DFT results

InGaZnO4 in non-crystalline form, reaction Zn-O + H2S → Zn-SH + H-O of one molecule with one Zn-O bond, at one 2 Å bond picked for a low transition state, with the attacked Zn bonded to 4 O, and the leaving O to 1 Ga, 2 Zn and 1 In at angles of 111°, 120° and 122° to the bond by r2SCAN+rVV10 (remark: this method missed its lab check on reaction energies; a learned potential made the glass; other bonds change too; the search is unsure in glasses with a metal; the molecule falls apart with next to no barrier) => ΔE_rxn (vs. free molecule + empty glass, negative = favourable) 0.25 eV
H loss from cyclo[CH(O)CH2CH2CHCHCH2CH2CH]* to the surface, giving cyclo[CCH(O)CH2CH2CHCHCH2CH2]* + H*, on Rh(100) by RPBE//rev-vdW-DF2 (remark: not checked against measurements) => ΔE of reaction with adsorbates at infinite separation -0.57 eV